Cd3SSe2 (Immm) by SCAN (remark: doubtful: it includes the strain energy of another functional's geometry) → formation energy per atom -0.61 eV/atom